{"compound": "AlAuHf", "space_group": "P63/mmc", "method": "RPA@PBEsol", "remark": "doubtful: it includes the strain energy of another functional's geometry", "ΔHf [eV/atom]": -0.52}
{"compound": "Al2Sr3P4", "space_group": "C2/c", "method": "DFT-PBEsol", "ΔHf [eV/atom]": -1.02}
{"compound": "RbCdAs", "space_group": "P4/nmm", "method": "PET-MAD-S 1.6 (machine-learned potential)", "ΔHf [eV/atom]": -0.55}
{"compound": "IrLa", "space_group": "P63/mmc", "method": "hybrid DFT (HSE06)", "ΔHf [eV/atom]": -0.79}
{"compound": "AlWO4", "space_group": "C2/m", "method": "hybrid DFT (HSE06)", "ΔHf [eV/atom]": -2.52}
{"compound": "Al4GaSb2As3", "space_group": "R3m", "method": "rev-vdW-DF2", "remark": "doubtful: it includes the strain energy of another functional's geometry", "ΔHf [eV/atom]": -0.31}
{"compound": "SrBiAsO6", "space_group": "P312", "method": "DFT-PBEsol", "ΔHf [eV/atom]": -1.65}
{"compound": "GaAlAu2S4", "space_group": "I-4", "method": "AM05", "ΔHf [eV/atom]": -0.42}
{"compound": "In2Al5As4Bi3", "space_group": "R3m", "method": "DFT (LDA)", "ΔHf [eV/atom]": -0.17}
{"compound": "SiO2", "space_group": "C2221", "method": "SCAN+rVV10", "ΔHf [eV/atom]": -3.09, "experiment": "SiO2 (alpha quartz, P3121): formation enthalpy -910.94 kJ/mol"}
{"compound": "HgPb2SSe2", "space_group": "Imm2", "method": "r2SCAN+SOC", "remark": "doubtful: it includes the strain energy of another functional's geometry", "ΔHf [eV/atom]": -0.39}
{"compound": "Ge2TeSe6", "space_group": "C2/m", "method": "hybrid DFT (HSE06)", "remark": "doubtful: it includes the strain energy of another functional's geometry", "ΔHf [eV/atom]": -0.05}
{"compound": "ZnPbF6", "space_group": "R-3", "method": "DFT (LDA)", "remark": "doubtful: it includes the strain energy of another functional's geometry", "ΔHf [eV/atom]": -2.27}
{"compound": "SnAu2In2", "space_group": "P-3m1", "method": "DFT-PBEsol", "ΔHf [eV/atom]": -0.15}
{"compound": "YNaS2", "space_group": "I41/amd", "method": "DFT-PBEsol", "ΔHf [eV/atom]": -1.87}
{"compound": "Li2ZrSe3", "space_group": "C2/m", "method": "LAK", "remark": "doubtful: it includes the strain energy of another functional's geometry", "ΔHf [eV/atom]": -1.46}
{"compound": "YFr3F6", "space_group": "I4/m", "method": "BEEF-vdW", "ΔHf [eV/atom]": -3.43}
{"compound": "ZnCu2CdBa", "space_group": "I-4m2", "method": "hybrid DFT (HSE06)", "ΔHf [eV/atom]": -0.08}
{"compound": "Ti2SiC", "space_group": "P4/mmm", "method": "DFT-PBEsol", "ΔHf [eV/atom]": -0.27}
{"compound": "Zr2TaAuN", "space_group": "P4/mmm", "method": "DFT (r2SCAN)", "ΔHf [eV/atom]": -0.91}
{"compound": "Rh2FeMn3", "space_group": "P4/mmm", "method": "DFT (LDA)", "remark": "doubtful: it includes the strain energy of another functional's geometry", "ΔHf [eV/atom]": 0.30}
{"compound": "Li4OBrI", "space_group": "I4mm", "method": "DFT-PBEsol", "ΔHf [eV/atom]": -1.68}
{"compound": "Mg2Sb2S4BrCl", "space_group": "Cm", "method": "DFT (r2SCAN)", "ΔHf [eV/atom]": -1.12}
{"compound": "PdIrSi2", "space_group": "Pmn21", "method": "DFT-PBEsol", "ΔHf [eV/atom]": -0.71}